Calculated properties

Formula & System & Method & Remark & Result \\
\hline
pristine (10-10) facet of β-phase Si3N4 & surface Si atom (bonded to 3 N, and to C of the adsorbate; 0.5 Å above the adsorbate-free surface's top heavy atom; one of 2 alike) beside reacted AlMe3 (split into CH3Al (on N) and 2 × CH3 (on Si)), θ = 0.76 nm⁻² & PBEsol ΔSCF on r2SCAN+rVV10 geometries & its lab check passed, but had no case like this; other products may be lower & Si 2p3/2 core ionization energy (relative to the vacuum level of the surface with no adsorbate, calibrated using one experimental peak) 107.43 eV; Si 2p3/2 CLS relative to the substrate component 0.16 eV \\
Si(100)-(2×1), with one OH and one H on each dimer, and every OH on the same side of the row & Si atom (in a molecule with no bond to the surface; bonded to N and 3 C; one of 2 alike) of intact adsorbed SiMe3(NHSiMe3), coverage 0.85 per nm² & PBEsol ΔSCF on r2SCAN+rVV10 geometries & its lab check passed, but had no case like this; the surface is metastable, as it has a lower form & Si 2p3/2 core ionization energy (relative to the vacuum level of the surface with no adsorbate, calibrated using one experimental peak) 105.04 eV; Si 2p3/2 CLS relative to the substrate component 1.33 eV \\
surface of dried amorphous SiO2, with exposed Si atoms under strain and 1.4 free OH per square nanometre & surface Si atom (bonded to 4 O, and to 2 N of the adsorbate; 1.2 Å below the adsorbate-free surface's top heavy atom) beside intact adsorbed Ta(NMe2)5, θ = 0.69 nm⁻² & HSE06 ΔSCF on r2SCAN+rVV10 geometries & its lab check passed, but had no case like this; one small patch, and a learned potential made the glass; the surface is metastable, as it has a lower form; at best metastable, as a reacted form is lower & Si 2p3/2 core ionization energy (relative to the vacuum level of the surface with no adsorbate, calibrated using one experimental peak) 108.72 eV; Si 2p3/2 CLS relative to the substrate component -0.13 eV \\
surface-hydroxylated m-ZrO2(-111) (4.5 OH_br/nm²) & Si atom (bonded to 4 O, and to O of the surface) of intact adsorbed Si(OEt)4, θ = 0.75 nm⁻² & HSE06 ΔSCF on r2SCAN+rVV10 geometries & its lab check passed, but had no case like this; a bond of the surface opens & Si 2p3/2 core ionization energy (relative to the vacuum level of the surface with no adsorbate, calibrated using one experimental peak) 107.73 eV \\